First-principles data

Co2 V1 Zn1 (space group P4/mmm), applied [110]–[001] shear of +4.5% / HSE06 hybrid DFT (remark: without LO-TO splitting) / highest zone-center phonon frequency 281 cm-1